Computed values

LDA predicts that Mg-doped, O-deficient tetragonal Hf<sub>0.5</sub>Zr<sub>0.5</sub>O<sub>2</sub> (P42/nmc) with Mg on 6.25% of cation sites and compensating vacancies on 3.12% of O sites (epitaxially strained to the (001) plane of the polar phase at -2% biaxial strain, in its own lowest-energy orientation, single Hf<sub>15</sub>Zr<sub>15</sub>Mg<sub>2</sub>O<sub>62</sub> SQS) (remark: the same calculation in r2SCAN+rVV10 missed its lab check) has an energy relative to the polar Pca21 film of -22.7 meV per formula unit.